DFT results

- rhombohedral In$_{3}$AlAs$_{4}$ [R3m], [11-20] axis strained uniaxially by +2.4%: r²SCAN (remark: without LO-TO splitting) highest-frequency Γ mode without LO–TO splitting 356 cm^-1
- HfSi5C6 [R3]: GGA-PBEsol (remark: without LO-TO splitting) highest-frequency Γ mode without LO–TO splitting 876 cm^-1